Simulation summary

[r²SCAN] rhombohedral perovskite LaCoO3: lattice constant a = 5.428 Å, lattice constant c = 12.96 Å, density = 7.405 g/cm³, mean distance to the nearest neighbour = 2.024 Å, shortest distance from Co to its first shell of neighbours = 1.928 Å, longest distance from Co to its first shell of neighbours = 1.928 Å [expt.: a = 5.444, c = 13.096 Å (trigonal perovskite), density = 7.3 g/cm³ (perovskite, from unit-cell volume)]
[PBEsol] CsMnBr3 [Pm-3m, #221]: mean electron effective mass = 0.77 electron masses
[HSE06] USi3 [Pm-3m, #221], (001) in-plane biaxial strain of +1%: lowest optical phonon at the zone centre (negative if imaginary) = 183.2 cm⁻¹
[PBEsol] 15R-ZnS [R3m], -0.75% uniaxial strain along [0001]: hole mass (harmonic mean over directions) = 0.396 m_e, energy relative to the unstrained cell = 0.489 meV/atom, uniaxial stress, positive in tension = -0.944 GPa [expt.: unstrained ZnS (phase not stated): hole mass = 0.59 m_e]
[r2SCAN+D3(BJ)] ordered GaSe0.625S0.375 [P3m1, #156], at p = 0.5 GPa: volume = 23.0 Å³ per atom
[PET-OMat-S (machine-learned potential)] W4Ru3Ir [Fmm2, #42]: formation energy = -0.03 eV per atom
[PET-MAD-S 1.6 (machine-learned potential)] Cu2ZnSnSe2Te2 [C2, #5], +0.75% uniaxial strain parallel to [001]: volume = 25.9 Å³ per atom
[LDA] ordered ZrS1.5Se0.5 [Pm, #6]: mean electron effective mass = 0.55 electron masses
[OFR2] ordered Sr0.5Ca0.5MgCu2 [P4/mmm, #123], +2% uniaxial strain parallel to [100]: theoretical band gap = 0.00 eV
[MN15-L] Sr2RhCdN [P4/mmm, #123], +2% uniaxial strain parallel to [001]: density of states within about 0.2 eV of the Fermi level = 0.430 states/eV per atom
[PBEsol] Ni2Co3Ru5 [Amm2, #38], Amm2 ordered phase, 30% dissimilar pairs: volume = 12.0 Å³ per atom
[mBJ] Cs2PbF2I4 [I4/mmm, #139]: mean electron effective mass = 0.84 electron masses